Calculated properties

Calculations on Ir2Si3 (Pmn2_1) with r²SCAN yield a density of 10.53 g/cm³, an energy above competing phases of 114 meV/atom, a cohesive energy of 6.22 eV/atom and a states at Fermi level of 0.25 per eV per atom.
Calculations on InNbO3 (C2/m) with r²SCAN yield a density of 5.29 g/cm³, an energy above competing phases of 53 meV/atom and a cohesive energy of 5.77 eV/atom.
Experiment gives Mo2C (cph (L'_3), P63/mmc) a density of 9.18 g/cm³ (293 K). Experiment gives Mo2C (β, hexagonal, P63/mmc) a cohesive energy of 7.18 eV per atom (atomization energy from thermochemical data at 298 K). With r²SCAN, we obtain for Mo2C (I4_1/amd) a density of 9.17 g/cm³, a cohesive energy of 6.35 eV/atom and a states at Fermi level of 0.424 per eV per atom.
With r²SCAN, we obtain for Ti3Fe3GaSi2 (P-62m) a density of 5.92 g/cm³, an energy above competing phases of 48 meV/atom, a cohesive energy of 4.99 eV/atom and a states at Fermi level of 0.45 per eV per atom.